Computed values

Formula & System & Theory & Remark & Result \\
\hline
α-cristobalite SiO2(101) slab with single (Q3) silanols at a coverage of 4.9 nm⁻² & O atom (in Cl3H2HfO2Y; bonded to 2 H and Y) of the adsorbed product of the step Y-O-H* + HfCl4 → Y-O-HfCl3* + HCl (earlier: YCp3 binds at O-H and loses Cp as CpH, then H2O replaces the grafted group's Cp with OH, releasing CpH (twice)), surface coverage 0.61 nm⁻² & r2SCAN+rVV10 & one OH had gained or lost an atom beforehand, which the equation doesn't show; the product may have lower forms & shortest bond length O-H 0.96 Å; longest bond length O-H 0.97 Å; bond length O-Y 2.41 Å; height above the adsorbate-free surface's top heavy atom 1.5 Å \\
hydroxylated α-Al2O3(0001), with 15.3 bridging OH per nm² & surface O atom (bonded to 2 H and 2 Al; donating an H bond to I, donating 2 H bonds to O; level with the adsorbate-free surface's top heavy atom) beside reacted HI (split into I (with no bond to the surface) and H (on O)), coverage 0.73 per nm² & r2SCAN+rVV10 & other products may be lower & shortest bond length O-H 1.00 Å; longest bond length O-H 1.03 Å; shortest bond length O-Al 1.90 Å; longest bond length O-Al 2.11 Å; shortest hydrogen-bond length from H to its acceptor (donated to O) 1.96 Å; hydrogen-bond length from H to its acceptor (donated to I) 2.19 Å \\
hydroxylated monoclinic ZrO2 (-111) facet with 4.5 μ-OH groups per nm² & surface O atom (bonded to 2 H and Zr; donating an H bond to Br; 1.0 Å above the adsorbate-free surface's top heavy atom) beside reacted HBr (split into Br (on Zr) and H (on O)), surface coverage 0.75 nm⁻² & r2SCAN+rVV10 & other products may be lower & shortest bond length O-H 0.97 Å; longest bond length O-H 0.99 Å; bond length O-Zr 2.31 Å; hydrogen-bond length from H to its acceptor (donated to Br) 2.29 Å \\
GaN(0001) surface with 3/4 of the topmost Ga atoms terminated by OH and the remaining 1/4 by H2O & surface O atom (bonded to 2 H and Ga; donating an H bond to Cl, donating an H bond to O; level with the adsorbate-free surface's top heavy atom) beside the adsorbed product of the step O-H* + HfCl4 → O-HfCl3* + HCl, surface coverage 0.95 nm⁻² & r2SCAN+rVV10 & the slab has an unscreened polarization field; the surface is metastable, as it has a lower form; the product may have lower forms & shortest bond length O-H 0.99 Å; longest bond length O-H 1.02 Å; bond length O-Ga 1.93 Å; hydrogen-bond length from H to its acceptor (donated to Cl) 2.09 Å; hydrogen-bond length from H to its acceptor (donated to O) 1.61 Å \\